Task: estimate the DFT-r2SCAN result for La substitution for Hf at the (101) twin boundary in m-HfO$_{2}$ (substitutional on Hf, 3.5 Å off the boundary plane, supercell charge -1, area per solute 0.82 nm²) (remark: not checked against measurements; no finite-size charge correction).
Answer: impurity segregation energy with respect to a substitutional lattice site in bulk HfO$_{2}$ (negative if bound) -0.40 eV